First-principles data

When MgFeGe2O6 (space group C2/c) is calculated with r²SCAN+U, the density is 4.76 g/cm³ and the energy above competing phases is -1 meV/atom.
We ran r²SCAN, at 300 K with vibrations on Hf3Co4Si4 (space group Immm) and found that its volume at 300 K with vibrations by r2SCAN is 13.84 Å³ per atom.
When Hf2Pd2In (space group P4/mbm) is calculated with PBEsol, the formation energy is -0.66 eV per atom.
We ran HSE06 on Ga3BN4 (space group Cm) and found that its calculated band gap is 3.64 eV.
When the (01-15) face of Li3YIn4 (space group R-3m) is calculated with r²SCAN+rVV10, the surface energy is 0.89 J/m².
We ran r²SCAN on Fe11Co5 (space group P4/mmm) and found that its bulk modulus is 197 GPa.
We ran r²SCAN on MnP-type molybdenum monoarsenide and found that its phonon-limited resistivity at 300 K along the best direction in r2SCAN, with any correction for spin-orbit coupling is 46.58 μΩ cm.
When the (010) surface of SrP2 (space group P21/c) is calculated with r²SCAN+rVV10 (remark: may be polar), the surface energy is 0.94 J/m².